Compound  Symmetry  Case  Theory  Remark  Result
wurtzite ZnO  -  nearest-neighbor V_Zn–Mg_Zn pair, charge -1, spin 1/2, about Cs symmetry, nucleus: Zn with 4 O at 1.96 to 1.99 Å, 3.56 Å from the atom with the most spin, mean of 2 alike  DFT-HSE06  -  ⁶⁷Zn quadrupolar coupling constant CQ 3.53 MHz; asymmetry parameter η 0.58; Voronoi spin population of the atom -0.001 electrons
InGaZnO4  P2/m  interstitial F, Ga and Zn ordered in rows, charge 0, spin 1/2, about Cs symmetry, nucleus: Zn with 4 O at 1.96 to 1.99 Å, 3.53 Å from the atom with the most spin, mean of 2 alike  PBEsol on HSE06 geometries  the sign means little, as η is near 1  ⁶⁷Zn quadrupolar coupling constant CQ 7.31 MHz